* NbZr2HfN4 (space group P3m1): PET-OMat-S (machine-learned potential) ΔH_f -1.59 eV/atom
* TaNbSi (space group Fmmm): r2SCAN+SOC ΔH_f -0.63 eV/atom
* Rb2NaCdF6 (space group Fm-3m): PET-MAD-S 1.6 (machine-learned potential) ΔH_f -2.59 eV/atom
* AlGaIn2As3P (space group Cm): HSE ΔH_f -0.44 eV/atom
* Sc2SSeTe (space group P21/m): LDA (remark: doubtful: it includes the strain energy of another functional's geometry) ΔH_f -1.60 eV/atom
* AlInNb2O8 (space group P2): r²SCAN ΔH_f -2.76 eV/atom
* Cd2CaCs2Se4 (space group C2/m): BEEF-vdW ΔH_f -1.19 eV/atom
* Ir2Ru4MoW (space group Amm2): r²SCAN ΔH_f -0.24 eV/atom
* LiICl2 (space group R-3m): r²SCAN (remark: doubtful: it relaxed to a cell whose proportions differ from the given one's by over 8%) ΔH_f -0.92 eV/atom
* AgYSSe (space group Cmm2): MACE-MPA-0 (machine-learned potential) ΔH_f -1.29 eV/atom
* PtLaAg (space group P4/nmm): MACE-MPA-0 (machine-learned potential) ΔH_f -0.81 eV/atom
* CoAuP (space group P4/nmm): PET-OMat-S (machine-learned potential) ΔH_f -0.17 eV/atom
* Zr2In (space group I4/mmm): PET-OMAD-S (machine-learned potential) ΔH_f -0.27 eV/atom
* IrV2Ti2 (space group I4/mmm): HSE ΔH_f -0.53 eV/atom
* In2BiSbTe6 (space group Cm): r2SCAN+D3(BJ) ΔH_f -0.29 eV/atom
* HgS (space group P42/mnm): AM05 ΔH_f -0.25 eV/atom [lab value: HgS (phase not stated): formation enthalpy = -58.2 kJ/mol (298 K)]
* FeMnO3 (space group R3): HSE ΔH_f -1.76 eV/atom
* HfAuIn (space group P4/nmm): PET-MAD-S 1.6 (machine-learned potential) ΔH_f -0.33 eV/atom
* AlNbZrC (space group P63mc): HSE (remark: doubtful: it includes the strain energy of another functional's geometry) ΔH_f -0.74 eV/atom
* Hg4Si3GeSe4 (space group Cm): r²SCAN ΔH_f 0.01 eV/atom
* GaInCuNaTe4 (space group I-4): r2SCAN+rVV10+SOC ΔH_f -0.47 eV/atom
* W2VSi6 (space group C222): LDA (remark: doubtful: it includes the strain energy of another functional's geometry) ΔH_f -0.45 eV/atom
* BaCaTe2 (space group R3m): HSE (remark: doubtful: it includes the strain energy of another functional's geometry) ΔH_f -1.87 eV/atom
* VLiRbKTe4 (space group I-4): LDA ΔH_f -0.61 eV/atom
* GaRhRuZr (space group F-43m): RPA@r2SCAN ΔH_f -0.83 eV/atom
* SnSiO4 (space group P2/c): WC (remark: doubtful: it includes the strain energy of another functional's geometry) ΔH_f -2.10 eV/atom
* ZnAgPO4 (space group I-4): r2SCAN+D3(BJ) ΔH_f -1.79 eV/atom
* Ga2Zn2MgBa (space group P-3m1): optB88-vdW (remark: doubtful: it includes the strain energy of another functional's geometry) ΔH_f -0.34 eV/atom
* SnLaSbSe6 (space group P312): MACE-MPA-0 (machine-learned potential) ΔH_f -0.57 eV/atom
* Ni2ZrSi2 (space group I4/mmm): HSE ΔH_f -0.88 eV/atom
* GaIrMgSr (space group R3m): LDA ΔH_f -0.38 eV/atom
* TaRb2Cl6 (space group Fm-3m): MACE-MPA-0 (machine-learned potential) ΔH_f -1.78 eV/atom [lab value: TaRb2Cl6 (phase not stated): formation enthalpy = -1669 kJ/mol, or -1.922 eV/atom (single crystal, 298 K)]